According to r²SCANh, monoclinic Y₃Ta₉O₂₆F (#11) (remark: the magnetic order is undecided) has a net spin moment of 0.0 Bohr magnetons per atom.
According to r²SCAN, hexagonal CsHf₁₂N₁₅ (#189) has a net spin moment of 0.0 Bohr magnetons per atom.
At the r²SCAN+rVV10 level, ScBO (P-3m1) shows a net spin moment of 0.0 Bohr magnetons per atom.
At the HSE level, triclinic ZnPSe₂S (#2) shows a net spin moment of 0.0 Bohr magnetons per atom.
At the r²SCAN level, monoclinic thallium gallium telluride (#5) shows a net spin moment of 0.0 Bohr magnetons per atom.
According to r²SCAN+rVV10, monoclinic hafnium trisulfide (#11) has a net spin moment of 0.0 Bohr magnetons per atom.
At the r²SCAN+rVV10 level, Hg2Cd2TeSe3 (C2) shows a net spin moment of 0.0 Bohr magnetons per atom.
According to r²SCAN, monoclinic LiAlSiO₄ (#7) has a net spin moment of 0.0 Bohr magnetons per atom.